{"compound": "SrCl2·2H2O", "space_group": "C2/c", "method": "r2SCAN+rVV10", "frequency of the highest phonon mode [cm-1]": 3602, "frequency of the highest longitudinal optical (LO) mode at the Γ point [cm-1]": 3602, "DOS-weighted average phonon frequency ωav [cm-1]": 864, "Debye temperature from the mean phonon frequency [K]": 1657, "max. phononic bandgap width [cm-1]": 1670, "vibrational zero-point energy [meV atom⁻¹]": 160.7}